When RuCoNi2 (space group Cc) (-2.4% uniaxial strain along [100]) is calculated with SevenNet-l3i5 (machine-learned potential), the average volume per atom is 11.4 Å³/atom.